Crystal, Symmetry, System, Functional, Energy relative to the unstrained cell [meV/atom], "Mean in-plane stress, positive in tension [GPa]"
Ca2ZnNSb, "P2_1/m, No. 11", under biaxial strain of -1% in the (100) plane, DFT-r2SCAN, 1.661, -1.163